DFT results

When beta-GaAlO3 (C2/m, no. 12) (+2.4% isotropic strain within the (010) plane) is calculated with MACE-MPA-0+D3(BJ) (machine-learned potential), the lowest optical phonon at the zone centre (negative if imaginary) is 119.4 cm⁻¹.
When alpha′-Ag3In (Pm-3m, no. 221) is calculated with PBE, the lowest optical phonon at the zone centre (negative if imaginary) is 84.56 cm⁻¹.